We ran r2SCAN on PbSrSO6 (P312, trigonal) (remark: doubtful) and found that its hole conductivity effective mass (directional harmonic mean) is 4.690 m₀.